Simulation summary

compound  case  theory  remark  Int3 adduct free energy vs. free reactants (25 °C) [kJ mol⁻¹]
Si–O bond scission in aqueous Si(OH)F2-OSi(OH)3, a molecular model of SiO2, by H2O with the aid of H3PO4  explicit solvation by 3 further H2O, 1 mol dm⁻³ etchant, by an associative mechanism  ωB97M-V/C-PCM//B3LYP-D4  this method missed its lab check  37.9